DFT results

According to B3LYP-D4/C-PCM, the second transition state for cleavage of the Si–O bond in the SiO₂ cluster model Si(OSiH₃)₂(OH)-OH by H₂F₃⁻ in water (3 further explicit waters, etchant at 1 mol/L, associative path; at this point: Si-O breaks) has an interatomic distance r(Si-O) for the bond to the departing group of 2.238 angstrom and a magnitude of the imaginary vibrational frequency of 105 cm-1.

According to r2SCAN+rVV10 on r2SCAN geometries, the recoil ejection of Br from the surface of initially clean m-HfO₂(1̄11) carrying 0.8 added HBr per nm² (kick along the outward normal to the Br atom, which has 3 Br-Hf bonds to the surface and is outermost, 1.31 nm² cell at 0 K) (remark: not checked against measurements) has a rigid dissociation energy for loss of neutral Br (no atoms relaxed) of 5.20 eV.

At the HSE06 on r2SCAN geometries level, an O atom (bonded to 4 Zn; 2.95 Å from the defect) at an O vacancy holding two H (charge +2; as one H on metal and a hydroxyl; the missing O was bonded to 4 Zn; nearest metals Zn at 1.9 Å, Zn at 1.9 Å, Zn at 2.1 Å, Zn at 3.2 Å and Zn at 3.4 Å) in amorphous In-Zn oxide (In:Zn = 1:3) (remark: such values missed their lab check; a learned potential made the glass) shows a ¹⁷O quadrupolar coupling constant C_Q of 2.01 MHz.

At the HSE06 on r2SCAN+rVV10 geometries level, layered hexagonal (held flat) GaN with Ca on 16.7% of the cation sites and Nb on 8.33% of the cation sites (stress-free, one quasi-random Ga36Ca8Nb4N48 cell) (remark: not checked against measurements) shows an energy difference from the wurtzite phase, E − E_wurtzite of 333.2 meV per formula unit.

At the PBEsol ΔSCF on r2SCAN+rVV10 geometries level, a Ta atom (in C6H19N3OTa; bonded to 3 N and O, and to 2 O of the surface) of the adsorbed product of the step O-Ta(NMe2)4* + H2O → O-Ta(NMe2)3(OH)* + HNMe2 (earlier: Ta(NMe2)5 binds at O-H and loses NMe2 as HNMe2) on amorphous Ta₂O₅ surface at a coverage of 4.7 OH per nm² (coverage 0.79 per nm²) (remark: its lab check passed, but had no case like this; one small patch, and a learned potential made the glass; the surface is metastable, as it has a lower form; the product may have lower forms; less sure for a transition metal in a compound) shows a tantalum 4f7/2 core-electron binding energy shift (ΔCEBE) from the same level in the substrate of -1.22 eV.

At the r2SCAN with half a core hole level, an O atom (neighbours Zn at 1.84 Å (which has 4 O), Ga at 1.87 Å (4 O), In at 2.16 Å (6 O); 2.16 Å from the defect) at an O vacancy (charge +2; the missing O was bonded to 1 In, 1 Ga and 1 Zn; nearest metals In at 2.1 Å, Ga at 2.1 Å, Zn at 2.4 Å, In at 3.2 Å and Ga at 3.3 Å) in amorphous 3:1:1 indium-gallium-zinc oxide (1 eV broadening, energy scale calibrated to ZnO's measured peak) (remark: not checked against measurements; a learned potential made the glass) shows an O K-edge absorption cross section at the 1st of 4 peaks of 1.06 Mb, an O K-edge absorption cross section at the 2nd of 4 peaks of 0.91 Mb, a σ_peak (O K-edge XAS, peak 3 of 4) of 0.92 Mb and an O K-edge NEXAFS peak height (absolute cross section, 4th of 4 peaks) of 0.66 Mb.

At the r2SCAN ΔSCF on r2SCAN+rVV10 geometries level, an F atom (bonded to 2 Ga of the surface; one of 3 alike) of reacted NF3 (split into NO (with O from the slab, with no bond to the surface) and 3 × F (on Ga)) on clean β-Ga₂O₃(010) slab (coverage 0.73 per nm²) (remark: not checked against measurements; the surface is metastable, as it has a lower form; other products may be lower) shows an E_B(F 1s) − E_B(F 1s, F bonded to N in NF₃ gas) of -3.61 eV, a F 1s BE shift, initial-state part (reference: F bonded to N in gas-phase NF₃) of -1.71 eV and a final-state term of ΔBE(F 1s) vs. gas-phase NF₃ (reference F bonded to N) of -1.90 eV.

According to HISS + transition-state theory with r2SCAN prefactors, interstitial H in a non-crystalline In-Ga-Mg mixed oxide (In:Ga:Mg = 1:1:1 by moles of metal) (154-atom sample no. 3) (remark: a learned potential made the glass; the activation energy is too high, to judge by measurements on In-Ga-Zn oxides) has an E_a from an Arrhenius fit of the defect diffusivity over 100–400 °C, charge state +1 of 1.55 eV and a log10 D_0 (cm²/s), q = +1, 100–400 °C of -0.9.